GGA-PBEsol gives a nanosheet of ordered W0.5Mo0.5S2 an enthalpy of formation of -0.76 eV/atom.

PBE+U predicts that Gd4Ir9Si5 in R-3m has an enthalpy of formation of -0.93 eV/atom.

SCAN predicts that monoclinic SnTiS4 in C2/m, No. 12 (remark: doubtful: it includes the strain energy of another functional's geometry) has an enthalpy of formation of -0.91 eV/atom.

PET-MAD-S 1.6 (machine-learned potential) predicts that hexagonal GeSb2Te4 in R-3m, No. 166 has an enthalpy of formation of 0.03 eV/atom. Measurements on GeSb2Te4 (R-3m) find a formation enthalpy of -79.14 kJ/mol (layered tetradymite-like, 298 K, silver-saturated, extrapolated from 455-505 K, EMF of galvanic cells).

SevenNet-l3i5 (machine-learned potential) predicts that L12 Fe3Pt in Pm-3m has an enthalpy of formation of -0.15 eV/atom.

PBE+D3 gives trigonal Al2B2N3As in P3m1, No. 156 (remark: doubtful: it includes the strain energy of another functional's geometry) an enthalpy of formation of -0.19 eV/atom.

MACE-MPA-0 (machine-learned potential) predicts that rhombohedral W3Hf2N5 in R-3m, No. 166 has an enthalpy of formation of -0.71 eV/atom.

GGA-PBEsol predicts that trigonal GaIn2As3 in P3m1, No. 156 has an enthalpy of formation of -0.21 eV/atom.